| Formula | System | Method | Remark | Quadrupole coupling C_Q of ¹⁷O [MHz] | Field-gradient asymmetry η |
|---|---|---|---|---|---|
| a-InGaZnO (In:Ga:Zn = 2:1:1) | O atom (bonded to 2 In, 1 Ga and 1 Zn; 3.01 Å from the defect) at an O vacancy with one H 3.1 Å away (charge -1; as H on metal; the missing O was bonded to 1 Ga and 2 Zn; the metals nearest to the vacant site are Zn at 1.6 Å, Ga at 1.6 Å, Zn at 2.2 Å, Zn at 2.6 Å and In at 3.3 Å) | r²SCAN | such values missed their lab check; a learned potential made the glass; the structure isn't a minimum in HSE06; it may ionize in a larger cell; metals trap two of the electrons, and in HSE06 such forms are almost never as stable as charge +1 | 2.75 | 0.60 |